Al2 B5 N7 (#8) by rVV10 -> theoretical largest gap near EF 2.035 eV, theoretical HOMO-LUMO energy gap ΔEHL 2.035 eV
Sr4OCl6 (P63mc) by HSE -> theoretical largest gap near EF 6.105 eV, theoretical HOMO-LUMO energy gap ΔEHL 6.105 eV